DFT results

1. reaction Ru(PhEt)(chd)* + O* → Ru(cyclo[C(CHCH3)CHCHCHCHCH])(chd)* + OH* on Ru(0001) precovered with 7.5 O per nm², 1.59 nm² cell, PhEt: ethylbenzene, chd: 1,3-cyclohexadiene: r2SCAN+rVV10//rev-vdW-DF2 (remark: the same calculation in rev-vdW-DF2 missed its lab check on clean surfaces' barriers) reaction barrier referenced to the separately adsorbed reactants 1.83 eV
2. conversion of adsorbed CH3CCCCH3 and adsorbed oxygen into adsorbed CH3CCCCH2 and adsorbed OH on Mo(110): RPBE//rev-vdW-DF2 reaction barrier referenced to the separately adsorbed reactants 1.57 eV
3. reaction Ir(MeCp)(chd)* + O* → Ir(MeCp)* + cyclo[CH(O)CHCH2CH2CHCH]* on Ir(211), chd: 1,3-cyclohexadiene: optB88-vdW//rev-vdW-DF2 (remark: the same calculation in rev-vdW-DF2 missed its lab check; a much lower path may exist; only an estimate, as no saddle converged) reaction barrier referenced to the separately adsorbed reactants 2.72 eV
4. MoF* + H* → Mo* + HF* on an Si-terminated Mo3Si(110) slab: RPBE//rev-vdW-DF2 (remark: the saddle is only one stage's, and another may be higher; DFT didn't follow the whole path) reaction barrier referenced to the separately adsorbed reactants 1.47 eV
5. conversion of adsorbed CCHCHCHCCH2CH2CHO and adsorbed oxygen into adsorbed CCHCHCHCCH2CH2CO and adsorbed OH on Rh(111): optB88-vdW//rev-vdW-DF2 (remark: the same calculation in rev-vdW-DF2 missed its lab check) reaction barrier referenced to the separately adsorbed reactants 0.97 eV
6. elementary step Ti(N(CH3)2)(NH)* + H* → Ti(NH)* + HN(CH3)2* over TiN(100) with mixed N/Ti termination: RPBE//rev-vdW-DF2 (remark: the saddle is only one stage's, and another may be higher; DFT didn't follow the whole path) reaction barrier referenced to the separately adsorbed reactants 1.20 eV
7. step in which adsorbed Al(CH3)2 and adsorbed TaBr5 react to give adsorbed Al(CH3)2Br and adsorbed TaBr4 on Al-terminated Al3Ta(110): r2SCAN+rVV10//rev-vdW-DF2 (remark: the same calculation in rev-vdW-DF2 missed its lab check; a lower minimum lies just before the saddle) reaction barrier referenced to the separately adsorbed reactants 0.03 eV
8. conversion of adsorbed CH3C(CH3)N and adsorbed oxygen into adsorbed CH3C(CH2)N and adsorbed OH on W(110): optB88-vdW//rev-vdW-DF2 (remark: the same calculation in rev-vdW-DF2 missed its lab check) reaction barrier referenced to the separately adsorbed reactants 1.39 eV
9. step in which adsorbed TiCl4 and adsorbed AlI2 react to give adsorbed AlClI2 and adsorbed TiCl3 on Al-terminated Al3Ti(110): r2SCAN+rVV10//rev-vdW-DF2 (remark: the same calculation in rev-vdW-DF2 missed its lab check; the saddle has no imaginary mode on a rigid slab; the program warned about an electronic state) reaction barrier referenced to the separately adsorbed reactants 0.39 eV
10. conversion of adsorbed Co(CH2CHCH2)(CO)3 and adsorbed oxygen into adsorbed Co(CH2CHCH)(CO)3 and adsorbed OH on Co(0001): RPBE//rev-vdW-DF2 reaction barrier referenced to the separately adsorbed reactants 1.11 eV